Simulation summary

Ti2Rh5As (Pbam); r²SCAN; states at the Fermi level per eV per atom of its element (Ti 3d) 0.064; states at the Fermi level per eV per atom of its element (Rh 4d) 0.13; states at the Fermi level per eV per atom of its element (As 4s) 0.003; states at the Fermi level per eV per atom of its element (As 4p) 0.025
SrSc2Pt2 (I4/mmm); r²SCAN; absorption of a small sphere in water (400 to 700 nm) 23 μm²/μm³; absorption of a small sphere in water (700 to 1350 nm) 7.4 μm²/μm³
C7H7ClCuN (P21/c); r²SCAN+rVV10 shifted to the HSE06 gap; onset of direct absorption at 1 per μm 3.41 eV; calculated onset above band gap 0.05 eV; onset of direct absorption at 10 per μm 3.47 eV; direct absorption at 589 nm 0.00 per μm; efficiency of an ideal solar cell 0.5 μm thick by direct absorption 1.6 %
C10H17Cl5ORuS2 (P-1); r²SCAN+rVV10; energy above hull 115 meV/atom; cohesive energy 4.17 eV/atom; density 1.97 g/cm³